PBEsol+SOC gives the (10-10) surface of Li3NdBi2 in P-3m1 (8.1 Å film) a calculated energy band gap of 0.00 eV.
DFT-HSE06 gives the (100) Cl4 Cs2 I2 Pd1 surface in I4/mmm (16.1 Å film) a calculated energy band gap of 2.00 eV.
DFT-PBEsol gives the (100) surface of Cd3Zn2SeTe4 in I-4m2 (4.4 Å film) a calculated energy band gap of 1.58 eV.
DFT-HSE06 predicts that the (110) Ni2 Pt1 Sc3 surface in P4/mmm (9.0 Å film) has a calculated energy band gap of 0.00 eV.
HSE12 predicts that the (11-20) Pd1 Pt1 surface in P-6m2 (4.1 Å film) has a calculated energy band gap of 0.00 eV.
HISS predicts that a (11-20) slab of B1 Ir1 (about 14 Å thick, with Ni for the outermost Ir) has a calculated energy band gap of 0.00 eV.
rVV10 gives a 2D sheet of ordered ZrSe1.5Te0.5 in Cc (2 layers) (remark: doubtful: the gap is so narrow that the bands may be crossed or inverted) a calculated energy band gap of 0.10 eV.
DFT (LDA) predicts that the (010) Se6 Sn1 Sr5 surface in C2/m (19.6 Å film) has a calculated energy band gap of 1.98 eV.
HSEsol gives the (10-10) Ag1 In2 Sc3 surface in P-3m1 (4.3 Å film) a calculated energy band gap of 0.00 eV.
optB86b-vdW gives the (110) Se4 Sn3 surface in C2/m (11.5 Å film) (remark: doubtful: the gap is so narrow that the bands may be crossed or inverted) a calculated energy band gap of 0.03 eV.
GW (G0W0@r²SCAN) gives a 2D sheet of Ca1 Cl2 O4 in Ccce (1 layer) (remark: doubtful) a calculated energy band gap of 6.70 eV.
v2-sregTM gives the (100) Co2 Sn1 Zr2 surface in Cmmm (3.9 Å film) a calculated energy band gap of 0.00 eV.
HSE12 predicts that the (11-20) ordered MgSe0.5Te0.5 surface in R3m (15.3 Å film) has a calculated energy band gap of 3.27 eV.
DFT-HSE06 predicts that Au3 La3 Pd2 in Cmcm has a calculated energy band gap of 0.00 eV.
r²SCAN+D4 predicts that the (11-20) Cu1 I1 O6 Sr1 surface in P312 (10.3 Å film) has a calculated energy band gap of 0.74 eV.
DFT-HSE06 gives the (010) In1 Ru1 Zr1 surface in Cmcm (11.8 Å film) a calculated energy band gap of 0.00 eV.
DFT-PBEsol gives Ga3 Ge1 La3 in Imm2 a calculated energy band gap of 0.00 eV.
HSE12 gives AgZnCdGaTe4 in Pm a calculated energy band gap of 0.32 eV.
DFT-HSE06 gives Pb4SnGeBr12 in C2/m a calculated energy band gap of 2.71 eV.
DFT-HSE06 predicts that Ca1 O3 Pd1 in P6_322 has a calculated energy band gap of 3.54 eV.
HSEsol predicts that the (100) As2 Ni1 Sr1 Ti1 surface in I-4m2 (5.9 Å film) has a calculated energy band gap of 0.00 eV.
DFT (LDA) predicts that a (110) slab of Cu1 In1 Rh1 Zr1 (about 9 Å thick, with Au for the outermost Cu) has a calculated energy band gap of 0.00 eV.
r²SCAN+D3(BJ)+SOC gives Ca2 Pd6 Sb1 in C2/m a calculated energy band gap of 0.00 eV.
LDA (VWN) predicts that Nb1 Ti2 Zn1 in I4/mmm has a calculated energy band gap of 0.00 eV.